First-principles data

With LDA, we obtain for polar Pca2₁ HfO2 containing La on 6.25% of cation sites together with compensating O-site vacancies on 1.56% of O sites (Hf30La2O63 SQS supercell, one configuration, matched to the polar phase's (111) plane at 0% biaxial strain, own lowest-energy orientation) (remark: not checked against measurements) a ΔE relative to the polar Pca2_1 film of 0.0 meV per formula unit. With LDA, we obtain for polar Pca2₁ HfO2 containing Gd on 6.25% of cation sites together with compensating O-site vacancies on 1.56% of O sites (Hf30Gd2O63 SQS supercell, one configuration, matched to the polar phase's (111) plane at 0% biaxial strain, own lowest-energy orientation) (remark: not checked against measurements) a ΔE relative to the polar Pca2_1 film of 0.0 meV per formula unit.